Calculated properties

[r2SCAN+rVV10] α-cristobalite SiO2(101) with 4.9 Q³ silanols/nm², N atom (in C6H20GeHfN3O3; bonded to 2 C and Hf; one of 3 alike) of the adsorbed product of the step Ge-O-H* + Hf(NMe2)4 → Ge-O-Hf(NMe2)3* + HNMe2 (earlier: GeCl4 binds at O-H and loses Cl as HCl, then H2O replaces the grafted group's Cl with OH, releasing HCl (three times)), surface coverage 0.61 nm⁻² (remark: the product may have lower forms): d(N–C) = 1.45 Å, d(N–Hf) = 2.04 Å, height above the topmost non-hydrogen atom of the adsorbate-free surface = 2.7 Å
[rev-vdW-DF2//r2SCAN+rVV10] bare (110) face of tungsten, reaction [C4H7O]* + Ru(EtCp)2 → EtCp* + [C4H7O]Ru(EtCp)* (Ru(EtCp)2 = bis(ethylcyclopentadienyl)ruthenium) at a full inhibitor layer of butanal (bound by butanal → C4H7O* + ½ H2; 4.0 per nm²), 1.48 nm² supercell (remark: not checked against measurements; from a constrained structure, not a true saddle): transition-state level, with the zero of energy at the separated reactants = 5.17 eV, activation barrier relative to the adsorbed state = 5.74 eV
[r2SCAN+rVV10] Mo(110), with half a layer of O in threefold hollows (2×1), reaction HfCl4 → HfCl3* + Cl* (dissociative adsorption), 1.12 nm² cell (remark: this method missed its lab check on barriers; a higher saddle may lie on the way; other bonds change too): activation barrier relative to the start of the reaction pathway = 0.02 eV, ΔE‡ measured from the infinitely separated reactants = -2.52 eV, Ea,rev = 0.29 eV
[HSE06+D3(BJ)] O vacancy with added 2 F near the interface of amorphous HfO2 on monolayer WSe2, z = 2.0 Å into amorphous HfO2, with z = 0 at interface 1 (remark: one site in one model; the defect moves or rebonds away from this site; includes a wider rearrangement of the stack; a lower structure may be missing; not checked against measurements): passivation reaction energy (negative if exothermic) exchanging atoms with F2 molecules (Fermi level at mid-gap of monolayer WSe2) = -9.46 eV, passivation reaction energy (negative if exothermic) from 2 HF, releasing H2 (Fermi level at mid-gap of monolayer WSe2) = -3.65 eV
[harmonic transition-state theory on r2SCAN+rVV10//rev-vdW-DF2] reaction Ru(EtCp)2* + O* → Ru(EtCp)* + cyclo[C(CH2CH3)(O)CHCHCHCH]* on Ru(0001) (remark: the same calculation in rev-vdW-DF2 missed its lab check on barriers; the path may rise further; only an estimate, as no saddle converged): base-10 logarithm of the per-site forward rate constant in s⁻¹ at 200 °C and unit coverages = 0.9, base-10 logarithm of the per-site forward rate constant in s⁻¹ at 300 °C and unit coverages = 2.9, base-10 logarithm of the per-site forward rate constant in s⁻¹ at 400 °C and unit coverages = 4.3, log10 of the site-normalized backward rate constant in s⁻¹ at unit coverages, 300 °C = -4.0
[HSE06] monoclinic HfO2 [P21/c], Mo on Hf's site, charge -2, spin 1, about C1 symmetry, nucleus: O with 3 Hf at 2.11 to 2.19 Å and 1 Mo at 2.36 Å, 2.36 Å from the atom with the most spin (remark: this charge is never the stable one): smallest-magnitude principal value of the ¹⁷O hyperfine tensor = -3.32 MHz, intermediate-magnitude principal value of the ¹⁷O hyperfine tensor = -5.67 MHz, ¹⁷O principal hyperfine coupling constant (largest in magnitude) = -7.15 MHz, core spin-polarisation contribution to A_iso(¹⁷O) = 0.70 MHz
[HSE06] substitutional defect (CO)_Se in an unsupported 2H-WSe2 monolayer (remark: such sites, shapes and spins missed their lab check): total magnetic moment (spin only) in charge state +1 = 1 μ_B, total magnetic moment (spin only) in charge state 0 = 0.0 μ_B, total magnetic moment (spin only) in charge state -1 = 1 μ_B, total magnetic moment (spin only) in charge state -2 = 0.0 μ_B
[a mean-field microkinetic model on RPBE//rev-vdW-DF2 (worse than guessing on published processes)] thermal ALD of TaSi2 on its own Si-terminated (10-12) face with the tantalum precursor Ta(N(CH3)2)5 followed by the co-reactants SiHCl3 and then H2, doses: 10 Pa for 2 s then 100 Pa for 10 s then 100 Pa for 10 s, with 5 s purges (remark: this model missed its lab check; the model has no sink for the precursor's carbon, so any that stays limits growth; saturation is unsure, as dense layers rebuild the surface; no growth of TaSi2; that may be false, as this functional puts deposition too far uphill): net Si gain per ALD cycle at a substrate temperature of 100 °C = 0.00 atoms/nm², net Ta gain per ALD cycle at a substrate temperature of 100 °C = 0.00 atoms/nm², net Si gain per ALD cycle at a substrate temperature of 200 °C = 0.00 atoms/nm², net Ta gain per ALD cycle at a substrate temperature of 200 °C = 0.00 atoms/nm², net Si gain per ALD cycle at a substrate temperature of 300 °C = 0.00 atoms/nm², net Ta gain per ALD cycle at a substrate temperature of 300 °C = 0.00 atoms/nm²
[LDA] indium-doped tetragonal HfO2 (space group P42/nmc) with In on 6.25% of its cation sites and compensating vacancies on 1.56% of its O sites, epitaxially strained to the (111) plane of the polar phase at 0% biaxial strain, in its own lowest-energy orientation, single Hf30In2O63 SQS (remark: not checked against measurements; the tetragonal cell is distorted, and is tetragonal only on average): calculated band gap (counting any defect levels) = 3.55 eV
[rev-vdW-DF2//r2SCAN+rVV10] H-passivated Si(001)-(2×1) with nonrebonded SB step edges, reaction AsH3(g) + H* → AsH2* + H2(g) (exchange with a surface group; the two bonds swap partners) at a surface Si atom at a step's edge, 4.73 nm² surface cell (remark: not checked against measurements): Ea from the adsorbed state = 1.89 eV, ΔE‡ measured from the infinitely separated reactants = 1.67 eV, ΔE‡_rev (adsorbed products) = 2.02 eV, overall activation energy, largest rise from any state to a later one, with desorption included = 1.89 eV
[PBEsol ΔSCF on r2SCAN+rVV10 geometries] adsorbate-free Ta (110) facet, surface Ta atom (bonded to 10 Ta, and to O of the adsorbate; level with the adsorbate-free surface's top heavy atom; one of 3 alike) beside the adsorbed product of the step Ru(dmbd)(CO)3 → Ru(dmbd)(CO)2* + CO* (dmbd = 2,3-dimethylbutadiene), surface coverage 0.81 nm⁻² (remark: its lab check passed, but had no case like this; the product may have lower forms): Ta 4f7/2 core-level binding energy relative to EF (calibrated against one experimental peak) = 22.14 eV, Ta 4f7/2 core-level shift with respect to the substrate line = 0.58 eV
[ωB97M-V//ωB97X-D3(BJ)] gas-phase dissociative ionization e⁻ + Hf(MeCp)(NMe2)3 → Hf(NMe2)3⁺ + MeCp + 2 e⁻ (remark: not checked against measurements): thermodynamic threshold energy at 0 K = 9.65 eV
[PBEsol ΔSCF on r2SCAN+rVV10 geometries] clean α-Al2O3(0001) slab, N atom (bonded to 2 C and W, and to Al of the surface; one of 2 alike) of intact adsorbed W(NtBu)2(NMe2)2, surface coverage 0.73 nm⁻² (remark: not checked against measurements): core-level N 1s binding-energy shift (relative to N bonded to 2 C and W in gaseous W(NtBu)2(NMe2)2) = 0.73 eV
[r2SCAN+rVV10] m-phase Hf0.5Zr0.5O2 (P21/c) with a titanium content of 6.25% of all cations, epitaxially strained to the (111) plane of the polar phase at +3% biaxial strain, in its own lowest-energy orientation, single Hf15Zr15Ti2O64 SQS (remark: not checked against measurements): minimum pseudocubic lattice parameter = 4.961 Å, middle pseudocubic lattice parameter = 5.133 Å, max(apc, bpc, cpc) = 5.320 Å
[B2GP-PLYP-D3(BJ)//ωB97X-D3(BJ)] gas-phase ion-pair formation e⁻ + SiMe2(NHSiMe3) → SiMe2⁻ + NHSiMe3⁺ (rearranged) + e⁻ (remark: not checked against measurements): thermodynamic threshold energy at 0 K = 8.98 eV
[optB88-vdW//rev-vdW-DF2] Ti(CH3C(CH2)CH3)Cl3(ad) → TiCl3(ad) + CH3C(CH2)CH3(ad) on Al3Ti(110) (Al-terminated) (remark: this method puts whole depositions too far uphill): ΔE_rxn (species adsorbed separately) = 0.18 eV
[DD-PBE0 on r2SCAN+rVV10 geometries] perovskite-type CaHfO3, biaxially strained (111) film, ε = -2%, space group P21/c (remark: not checked against measurements): calculated band gap = 6.62 eV
[CCSD(T)//ωB97M-V] the gas-phase reaction Ga(acac) + H2O → Ga(OH) + Hacac, acac: acetylacetonato (remark: not checked against measurements; the saddle lies below the separated products; the barrier from the reactants' complex may be much higher): one-step enthalpic barrier at 298 K, measured from the isolated reactants = 20.9 kJ/mol
[ωB97X-D3(BJ)] gaseous SbCl2(SH)⁺, doublet, cation of: dichloro(sulfanyl)antimony: maximum Hirshfeld spin population on a single Cl atom = 0.23, Hirshfeld spin population on the sulfanyl ligand = 0.77
[ωB97M-V//ωB97X-D3(BJ)] gaseous Ni(allyl)2, name: bis(allyl)nickel (remark: not checked against measurements; the double hybrid and the other functionals disagree): IE_ad = 7.31 eV
[rev-vdW-DF2 on r2SCAN+rVV10 geometries] one magnesium adatom on unsupported graphene with a 555–777 reconstructed divacancy (remark: not checked against measurements): through-plane migration barrier across the sheet from the landing site = 6.00 eV
[ωB97M-V/SMD//B3LYP-D4] aqueous cleavage of the Si-O bond of SiF-O at a corner of the cage Si4O6, whose other corners bear H (a cluster model of SiO2) by acid hydrolysis with H3O⁺, 3 additional explicit water molecules, 1 M etchant, associative mechanism (remark: this method missed its lab check; probably too high, as the hydronium must stay beside the bond): Gibbs energy of the third reaction intermediate (adduct) minus the summed Gibbs energies of the individual reactants at 25 °C = 50.7 kJ/mol, ΔG_TS4 relative to the sum of the isolated reactants (Si-O scission, T = 25 °C) = 54.3 kJ/mol, Gibbs energy ΔG of the post-reactive complex relative to the reactants at infinite separation (25 °C) = -29.1 kJ/mol
[HSE06 on r2SCAN+rVV10 geometries] Si-alloyed polar Pca2₁ ZrO2 with Si on 6.25% of cation sites, -2% biaxially strained (001) film, disorder represented by a single Zr30Si2O64 SQS, concerted polarization flip via Pbcm as the oxygens pass between cations from one side of their plane to the other: calculated band gap (at the transition state) = 5.40 eV
[HSE06 on r2SCAN geometries] amorphous multicomponent oxide with In, Ga and Zn cations in a mole ratio of 1:2:1, O atom (bonded to 3 Ga; 2.99 Å from the defect) at an O vacancy holding one H (charge +1; as H on metal; the missing O was bonded to 1 In, 1 Ga and 1 Zn; nearest metals Ga at 1.8 Å, In at 2.1 Å, Zn at 2.5 Å, Ga at 2.8 Å and Zn at 3.4 Å) (remark: such values missed their lab check; a learned potential made the glass): oxygen-17 quadrupolar coupling C_Q = 4.42 MHz